Calculated properties

crystal & space group & system & theory & remark & result \\
\hline
bimolecular gas-phase abstraction step OH + IrH(CO)4 → H2O + Ir(CO)4 & - & - & transition-state theory with Eckart tunneling on PW6B95-D3(BJ)//ωB97X-D3(BJ) & not checked against measurements; overstated, as the saddle lies below the reactants; strong spin-orbit coupling is left out & log10 rate constant (cm3 molecule-1 s-1, 100 °C, high-P limit) -10.9; log10 rate constant (cm3 molecule-1 s-1, 200 °C, high-P limit) -11.1; log10 rate constant (cm3 molecule-1 s-1, 300 °C, high-P limit) -11.2; log10 rate constant (cm3 molecule-1 s-1, 400 °C, high-P limit) -11.3 \\
polar orthorhombic (Pca21) HfO2 with Ca on 3.12% of the cation sites and compensating vacancies on 1.56% of the O sites & - & clamped to the polar phase's (111) plane at +2% biaxial strain, in its own lowest orientation, one quasi-random Hf31CaO63 cell & r2SCAN+rVV10 & not checked against measurements & energy relative to the polar orthorhombic Pca2_1 film 0.0 meV per formula unit \\
gaseous GaBrI & - & name: bromoiodogallium & CCSD(T)//ωB97X-D3(BJ) & not checked against measurements; probably a little low, as the bonds to iodine come out too short & vertical electron affinity EA_v 2.50 eV; vertical electron detachment energy of the anion 3.59 eV \\
amorphous InGaZnO_x (In/Ga/Zn molar ratio 5/1/6) & - & O atom (neighbours Ga at 1.86 Å (which has 4 O), Zn at 1.99 Å (4 O), Zn at 2.00 Å (5 O), In at 2.42 Å (6 O); 2.08 Å from the defect) at an O vacancy (charge +2; the missing O was bonded to 2 In and 2 Zn; nearest metals Zn at 2.3 Å, In at 2.4 Å, Zn at 2.5 Å, In at 2.6 Å and Zn at 3.0 Å) & LAK ΔSCF on r2SCAN geometries & not checked against measurements; a learned potential made the glass; without the cell's charged background, about 0.2 eV higher per unit of positive charge & O 1s core-level binding energy shift relative to the O average in the defect-free film 0.55 eV \\
CsCl-type LaZn & Pm-3m, cubic & structure optimized with r2SCAN & HSE06 + Boltzmann transport with a constant mean free path & not checked against measurements; the lattice has imaginary phonons at 295 K in one or more functionals & transverse orbital magnetoresistance ratio averaged over three axes for field times mean free path of 100 T nm 0.50 %; transverse orbital magnetoresistance ratio averaged over three axes for field times mean free path of 1000 T nm 12 %; longitudinal orbital MR ratio [ρ(B) − ρ(0)]/ρ(0) at Bℓ = 100 T nm, three-axis mean 0.18 %; longitudinal orbital MR ratio [ρ(B) − ρ(0)]/ρ(0) at Bℓ = 1000 T nm, three-axis mean 3.1 % \\
hexagonal lanthanum oxide & P-3m1, trigonal & Y substitutional on La (YLa), lowest formation energy configuration for each q & DFT-HSE06 & not checked against measurements & algebraically smallest eigenvalue of P_ij, the elastic dipole tensor, in the 0 charge state (positive if the crystal expands) -6.3 eV; middle principal value of the elastic dipole tensor P_ij at q = 0 (positive = expands the crystal) -6.3 eV; P_1 in the 0 charge state (elastic dipole principal values ordered P_1 ≥ P_2 ≥ P_3, positive for dilatation of the crystal) -4.4 eV \\
second intermediate in the aqueous cleavage of the Si-Si bond of Si(AsH2)(SiH3)(OH)-SiH3 (a cluster model of silicon with arsenic) by HF2⁻ & - & 3 further explicit waters, etchant at 1 mol/L, associative path; at this point: with the bond broken and a new group on the center & ωB97M-V/SMD//B3LYP-D4 & - & partial charge on the central Si from IAO population analysis 1.20 e; net atomic charge of the leaving Si from IAO population analysis -0.20 e; Si-F WBO (newly formed bond) 0.58 \\
amorphous InGaZnO_x (In/Ga/Zn molar ratio 1/2/1) & - & O atom (neighbours Ga at 1.86 Å (which has 5 O), In at 2.24 Å (5 O), In at 2.26 Å (5 O), In at 2.36 Å (6 O); 2.53 Å from the defect) at an O vacancy holding one H (charge +1; as H on metal; the missing O was bonded to 1 In and 2 Ga; nearest metals Ga at 1.9 Å, In at 2.0 Å, Ga at 2.9 Å, In at 3.1 Å and Zn at 3.3 Å) & HSE06 ΔSCF on r2SCAN geometries & not checked against measurements; a learned potential made the glass; includes a lasting rearrangement of the glass; without the cell's charged background, about 0.2 eV higher per unit of positive charge & O 1s core-level binding energy shift relative to the O average in the defect-free film -0.12 eV \\
rhodium & Fm-3m, cubic & isolated 0.76 nm thick (100) slab, 4-atomic-layer slab, ordered H adsorption on the top side at 6.9 × 10¹⁴ atoms/cm², conduction along [011] at 300 K, site-projected within atomic spheres & DFT-r2SCAN & magnetic here, unlike the bulk, perhaps spuriously; functionals differ widely on its moments & fraction of the ballistic conductance carried by the adsorbed H atoms 0.1 %; proportion of the total ballistic conductance G_bal in atomic plane 1, counting from the top 25.8 %; proportion of the total ballistic conductance G_bal in atomic plane 2, counting from the top 22.1 %; proportion of the total ballistic conductance G_bal in atomic plane 3, counting from the top 24.1 %; proportion of the total ballistic conductance G_bal in atomic plane 4, counting from the top 27.9 % \\
amorphous In-Ga-Zn oxide (In:Ga:Zn = 4:1:1) & - & O atom (bonded to 3 In and 1 Zn; 2.89 Å from the defect) at interstitial H (charge -1; as H on metal; nearest metals Zn at 1.7 Å, In at 2.3 Å, In at 2.4 Å, In at 2.5 Å and In at 3.0 Å) & HSE06 on r2SCAN geometries & such values missed their lab check; a learned potential made the glass; usually not the lowest form at this charge; includes a lasting rearrangement of the glass & nuclear quadrupole coupling constant C_Q of ¹⁷O 2.71 MHz \\
pristine (100) surface of TiN & - & reaction acetone → C3H5O* + H* (by C-H scission, with the H going to the surface's N), 1.16 nm² supercell & RPBE//r2SCAN+rVV10 & not checked against measurements & reaction energy to the adsorbed products relative to the separated reactants (annealed surface) 0.53 eV \\
β-Si3N4(0001) surface with 6.0 NH2 and 6.0 NH groups per nm² & - & surface N atom (bonded to 2 H and Si, and to Ru of the adsorbate; donating an H bond to N; 0.1 Å above the adsorbate-free surface's top heavy atom) beside the adsorbed product of the step Ru(dmbd)(CO)3 → Ru(dmbd)(CO)2* + CO (dmbd = 2,3-dimethylbutadiene), coverage = 0.67/nm2 & HSE06 ΔSCF on r2SCAN+rVV10 geometries & its lab check passed, but had no case like this; the product may have lower forms & N 1s BE (vs. E_vac of the adsorbate-free surface, one-point calibration to experiment) 402.56 eV; N 1s BE shift from the substrate signal 2.12 eV \\
IGZO & P2/m, monoclinic & Co substitutional on Ga (CoGa), cation-ordered structure, lowest-energy configuration for each charge state & DFT-r2SCAN & the spin is unsure; not checked against measurements & charge-state transition level (0/+1) referenced to the VBM 0.25 eV; pressure coefficient of the energy separation from the VBM up to the (+1/0) level 4 meV/GPa; d(E_C − E_T)/dp, +1/0 level 16 meV/GPa \\
wurtzite AlN alloyed with Ca and Zr at 16.7% and 16.7% of the cation sites, respectively & - & (0001) film, +1% biaxial strain, one Al32Ca8Zr8N48 SQS & DFT (LDA) & not checked against measurements & static dielectric constant in the c-plane, strain-clamped 10.77; static dielectric tensor component ε_33 at fixed strain 14.22 \\
amorphous Al2O3 with 7.2 F per nm² & - & top Al atom (originally bonded to 2 O and 2 F) carrying 2 py (py = pyridine), 1.11 nm² cell & r2SCAN+rVV10 & a state may be metastable; crowded by its periodic images; one patch of a glass that a learned potential made; the surface is metastable, as it has a lower form & Bader charge of the Al atom 2.58 e; overall QTAIM (Bader) charge of the ligands 0.09 e; displacement of the Al atom toward the vacuum 0.19 Å; d_min(Al–surface) 1.78 Å; number of bonds still linking the Al atom to the surface 3 \\
amorphous SiO2 surface bearing 4.1 OH groups per nm² & - & reaction O-[C6H15Si]* + MoCl5 → O-MoCl4* + [C6H15Si]Cl at a full inhibitor layer of (tert-butyl)(dimethylamino)dimethylsilane (bound by SiMe2(tBu)(NMe2) + H* → SiC6H15* + C2H7N; 2.1 per nm²), 1.45 nm² supercell & optB88-vdW//r2SCAN+rVV10 & not checked against measurements; one patch of a glass that a learned potential made; the slab has a lower form & E(adsorbed products) − E(separated reactants) 1.05 eV; reaction energy from the separated reactants to the separated products 0.32 eV \\